| Crystal | Symmetry | System | Method | Remark | Result | experimental value |
|---|---|---|---|---|---|---|
| ordered In2Se1.5S1.5 | Cm | - | DFT-LDA | doubtful: it includes the strain energy of another functional's geometry | energy relative to the composition-weighted average of In2S3 and In2Se3 in their Cm forms 6.501 meV/atom | - |
| MoP2 | Cmc21 | -1.5% [100] uniaxial strain | HSE06 hybrid DFT | - | lowest optical phonon frequency at Γ (imaginary shown as negative) 226.5 cm-1 | - |
| CdZrO3 | Pnma | - | r2SCAN meta-GGA | - | heat of formation -2.71 eV per atom | - |
| Ge3C | R3m | -0.75% [11-20] uniaxial strain | r2SCAN meta-GGA | - | calculated band gap 0.00 eV | - |
| Na2O | Pnma | - | HSE06 hybrid DFT | - | calculated E_g (direct) 3.475 eV | - |
| Co2Ga2Ge | P-3m1 | - | TM | doubtful: the cell isn't fully relaxed | heat of formation -0.34 eV per atom | - |
| Mg2GeO4 | Fd-3m | at 6 GPa | GLLB-SC | - | calculated E_g (direct) 6.349 eV | Mg2GeO4 (spinel, Fd-3m): optical gap = 5.1 eV (film, spectroscopic ellipsometry) |
| Mo2Ru3RhSi2 | I4mm | - | DFT (PBEsol) | - | volume 13.3 Å³/atom | - |
| CsTlSe | P4/nmm | - | DFT (PBEsol) | doubtful | conduction-band effective mass 0.45 m_0 | - |
| H2HgNCl | Pmma | -0.5% [010] uniaxial strain | HSE06+D3 | - | longest Hg–neighbour distance in the first coordination sphere 2.086 Å | - |
| RuLiZn2 | Fm-3m | - | PET-MAD-S 1.6 (machine-learned potential) | - | modulus of rigidity (Hill average) 37.04 GPa; Hill Young's modulus E_H 100.6 GPa; second-order elastic constant C11 131.1 GPa; second-order elastic constant C12 111.5 GPa; second-order elastic constant C44 82.23 GPa; Poisson's ratio (Hill) 0.358 | - |
| ZrGa2Al3 | P-4m2 | - | r2SCAN+SOC | - | D(E) averaged from about 0.2 eV below to about 0.2 eV above E_F 0.354 states/eV per atom | - |
| FeN | I4/mmm | - | HSE06 hybrid DFT | - | D(E) averaged from about 0.4 eV below to about 0.4 eV above E_F 0.219 states/eV per atom; maximum phonon frequency at Γ (simulation cell) 536.4 cm-1; largest single-site spin moment (m_max) 3.968 μ_B | - |
| V5Pt | Cmmm | - | MACE-MPA-0 (machine-learned potential) | - | modulus of rigidity (Hill average) 71.82 GPa; Hill Young's modulus E_H 193.8 GPa; Poisson's ratio (Hill) 0.349; longitudinal acoustic velocity (polycrystalline average) 5.838 km/s; aggregate shear-wave velocity V_S 2.808 km/s; Θ_D (elastic) 393.1 K | - |
| GaSCl | R3m | - | r2SCAN+D3(BJ) | without LO-TO splitting | highest phonon wavenumber at q = 0 (without LO–TO splitting) 435 cm-1 | - |
| Sr2HfO3F2 | P4/nmm | - | HISS | - | calculated E_g (direct) 6.480 eV | - |
| gamma TiAl | - | uniaxial ε_[001] = -3%, ε_⊥ = 0 | DFT (PBEsol) | - | lowest optical phonon frequency at Γ (imaginary shown as negative) 291.4 cm-1 | - |
| Ti6Cd2Cu | Fmmm | - | WC | - | heat of formation -0.07 eV per atom | - |
| Ag4Au2TaNbS8 | P-4m2 | - | DFT (PBEsol) | - | lowest optical phonon frequency at Γ (imaginary shown as negative) 23.02 cm-1 | - |
| SrCaZnAs2 | Cmc21 | - | PET-OMat-S (machine-learned potential) | - | heat of formation -0.99 eV per atom | - |
| Ti4ZrS5Se5 | P3m1 | - | MS-PBEl | doubtful: it includes the strain energy of another functional's geometry | heat of formation -1.24 eV per atom | - |
| ordered Sn0.5Si0.5C3 | P3m1 | - | GFN1-xTB (tight binding) | without LO-TO splitting | highest phonon wavenumber at q = 0 (without LO–TO splitting) 1174 cm-1 | - |
| Ba3Pt3Al2ZnIn3 | Cm | - | PET-OMat-S (machine-learned potential) | - | volume 27.3 Å³/atom | - |
| Ca3SiO | Imma | (001)-plane biaxial strain: +2% | DFT (PBEsol) | without LO-TO splitting | highest phonon wavenumber at q = 0 (without LO–TO splitting) 377 cm-1 | - |